Simulation summary

Within PBEsol+D3(BJ), MgZnSi2As4 (I-4) (remark: doubtful: it includes the strain energy of another functional's geometry) is found to have an energy of mixing from ZnSiAs2 and MgSiAs2 in the I-42d structure of 16.46 meV/atom.